According to DFT-PBEsol, Ba4Zn2Sb3P (Cm) has a frequency of the lowest Γ-point optical mode (negative values denote imaginary frequencies) of 42.68 1/cm.
According to PET-OMat-S (machine-learned potential), CuPtCo (Imm2, no. 44) has a frequency of the lowest Γ-point optical mode (negative values denote imaginary frequencies) of 132.0 1/cm.
At the DFT (LDA) level, Ru (ruthenium metal) (+3% axial strain in the [0001] direction) shows a frequency of the lowest Γ-point optical mode (negative values denote imaginary frequencies) of 189.5 1/cm.
At the DFT (r2SCAN) level, CdAuCuSiTe₄ (I-4, no. 82) shows a frequency of the lowest Γ-point optical mode (negative values denote imaginary frequencies) of 26.05 1/cm.